DFT results

PET-MAD-S 1.6 (machine-learned potential) predicts that the Pd-In compound Pd5In [P-6m2] has a C44 of 50.28 GPa, a VRH Poisson's ratio of 0.370, a polycrystalline P-wave velocity of 4.186 km/s, a vt (polycrystal) of 1.901 km/s and a Debye temperature derived from elastic moduli of 253.6 K.
MS1 predicts that CaIr2SiGe [I4mm] (+2% biaxial strain in the (100) plane) has a DOS near EF (about ±0.2 eV) of 0.265 states/eV per atom, a strain energy per atom of 10.62 meV per atom and an average in-plane stress (tensile positive) of 4.824 GPa.
r2SCAN+D3(BJ) gives beryllium telluride (BeTe) [F-43m] (+2.4% biaxial strain parallel to (110)) a strain energy per atom of 10.19 meV per atom and an average in-plane stress (tensile positive) of 3.219 GPa.
r²SCAN gives Zn2SiO4 [I-42d] (at 6 GPa) (remark: without LO-TO splitting) an ω_max(Γ) of 960 cm^-1.
HSE06 predicts that sodium ozonide (NaO3) [P2_1] (under uniaxial strain of +0.5% in the [001] direction) (remark: doubtful: it relaxed to a cell whose proportions differ from the given one's by over 8%) has a theoretical VBM–CBM gap of 0.00 eV.
PBEsol gives WMnO4 [Cmmm] a calculated density of 7.864 g/cm^3, a mean nearest-neighbour distance of 1.942 angstrom, an a-axis length of 6.487 angstrom, a lattice parameter b of 6.739 angstrom, a lattice parameter c of 2.925 angstrom and a mean distance between the manganese site and the 6 closest atoms of 2.001 angstrom. Experiment gives WMnO4 (huebnerite (wolframite type), P2/c) a density of 7.228 g/cm³ (298 K, X-ray density, X-ray diffraction).
PBEsol gives Nb6C2O3N [Cm] a ΔEf of -1.34 eV atom⁻¹.
mBEEF gives the nickel cobalt sulfide NiCoS2 [P-4m2] a DOS near EF (about ±0.4 eV) of 0.658 states/eV per atom, a spin polarisation in the vicinity of the Fermi level of 7.79 % and a highest spin magnetic moment among all atomic sites of 1.958 Bohr magnetons.
PET-MAD-S 1.6 (machine-learned potential) gives the potassium lanthanum niobium oxide KLa2NbO6 [C2/m] (-2% biaxial strain parallel to (001)) a cell volume per atom of 15.4 Å^3/atom.
HSE06 predicts that the Pt-Mg-In compound PtMgIn [F-43m] has a DOS near EF (about ±0.4 eV) of 0.374 states/eV per atom and a highest Gamma-point phonon wavenumber of the calculated cell of 237.8 cm^-1.
HSE06 gives the potassium magnesium antimonide KMg4Sb3 [P4/mmm] (2 GPa) a cell volume per atom of 28.5 Å^3/atom.
LDA predicts that ordered HgSe0.5Te0.5 [Pmmn] (remark: doubtful) has a DOS near EF (about ±0.2 eV) of 0.491 states/eV per atom.
r²SCAN predicts that Ag2SiSTe2 [Cmc2_1] has a theoretical VBM–CBM gap of 0.84 eV.
DD-r2SCANH predicts that SiSSe [Ima2] (6 GPa) has a theoretical VBM–CBM gap of 3.12 eV.
r²SCAN predicts that Cd3Ge3S2Se2Te2 [Cm] has a cell volume per atom of 23.9 Å^3/atom.
optB86b-vdW gives the silver gold selenide Ag3AuSe2 [R32] (under uniaxial strain of +2% in the [11-20] direction) a DOS near EF (about ±0.2 eV) of 0.067 states/eV per atom.